Q: What does r2SCAN give for LiSmGe2 (Pnma)?
A: The per-atom electron population of the occupied Sm(5d) states is 2.2, the occupied Sm 5d band center relative to the Fermi level is -2.57 eV, the per-atom electron population of the occupied Ge(4s) states is 1.4, the occupied Ge 4s band center relative to the Fermi level is -8.95 eV, the per-atom electron population of the occupied Ge(4p) states is 3.0 and the occupied Ge 4p band center relative to the Fermi level is -3.03 eV.

Task: estimate the r²SCAN+rVV10 shifted to the HSE06 gap result for Cs₃Y₂USe₆ (#12).
Answer: calculated E_onset − Eg 0.03 eV, direct-transition absorption onset at α = 10 × 10⁴ cm⁻¹ 3.90 eV, absorption coefficient at 589 nm from direct transitions 3.4 per μm and maximum theoretical PV efficiency for a 0.5-micrometer-thick absorber (direct absorption only) 30.6 %